DFT results

* Mg15PtS16 (Im-3m): r²SCANh formation energy -1.57 eV/atom
* TiVB2 (#38): DFT (r2SCAN) formation energy -0.89 eV/atom
* bcc yttrium (#229): r²SCAN+rVV10 formation energy 0.14 eV/atom
* Cs8Cu16AuV7Se32 (#1): r²SCAN+rVV10 formation energy -0.77 eV/atom
* Ag2MgSiTe4 (#121): DFT (r2SCAN) formation energy -0.33 eV/atom
* SiTeS (#12): r²SCAN+rVV10 formation energy -0.38 eV/atom
* GeCl (#166): DFT (r2SCAN) formation energy -0.65 eV/atom
* Cu4CdGe2S7 (#9): DFT (r2SCAN) formation energy -0.46 eV/atom